DFT results

compound	space group	case	method	me* [m_0]
InSbS2	R3m	+0.75% equibiaxial strain in (0001)	rVV10	0.30
CO2	Pbcn	under 4 GPa pressure	r²SCAN+D3(BJ)	0.79